Computed values

We ran r2SCAN+U on K2 Mn2 O21 P6 Sr3 in P2₁, no. 4 and found that its m_e* is 0.56 m_e.